- MgCdZn2O4 (space group P3m1): MACE-MPA-0 (machine-learned potential) elastic tensor component C44 26.57 GPa